Simulation summary

When the fluorine–phosphorus complex (F_C–P_C) in 4H-SiC (4H polytype, charge +2, on the C site with 4 Si at 1.89 Å, atom: P with 4 Si at 2.16 to 2.22 Å, part of the defect) is calculated with r²SCAN, the ground-state q_Bader(P) is -1.95 e. We ran r²SCAN on phosphorus on the nitrogen site at the (10-10) inversion domain boundary (IDB*) in hexagonal Al1 N1 [P63mc, #186] (in the q = 0 charge state) and found that its QTAIM charge of P in the site adjacent to the fault plane is -2.39 e, its shortest interatomic distance from P at the site adjacent to the fault plane (closest site) is 2.163 Å, its Q_Bader(P), far from the fault is -2.37 e, its P nearest-neighbour distance far from the fault plane is 2.177 Å and its relaxation volume far from the fault is 15.3 Å³.